Computed values

RbCr(CO3)(OH)2 (Cmcm) / r²SCAN+U / mass density 3.30 g/cm³ / E_compound − E_competing phases -17 meV/atom
BrHeLi (P63mc) / r²SCAN+D4 / mass density 2.71 g/cm³ / E_compound − E_competing phases 78 meV/atom
Fe3O10P2Zn (P21/m) / r²SCAN+U / mass density 4.25 g/cm³ / E_compound − E_competing phases 7 meV/atom
PtRh2Ru (I-4m2) / DFT (r2SCAN) / mass density 14.86 g/cm³ / E_compound − E_competing phases 25 meV/atom / cohesive energy per atom 5.71 eV per atom / total DOS at the Fermi energy 1.15 per eV per atom
Ba4Mn3MoO12 (R3m) / r²SCAN+U / mass density 6.06 g/cm³ / E_compound − E_competing phases 1 meV/atom
Ni2MnAl (I4/mmm) / DFT (r2SCAN) / mass density 6.90 g/cm³ / E_compound − E_competing phases -21 meV/atom / cohesive energy per atom 4.54 eV per atom / total DOS at the Fermi energy 0.42 per eV per atom
Eu5Nb4MoO20 (C2/c) / DFT (r2SCAN) / mass density 6.54 g/cm³ / E_compound − E_competing phases -24 meV/atom / cohesive energy per atom 6.41 eV per atom / total DOS at the Fermi energy 0.61 per eV per atom
LaPTe (Cmmm) / hybrid DFT (HSE06) / mass density 5.91 g/cm³ / E_compound − E_competing phases 40 meV/atom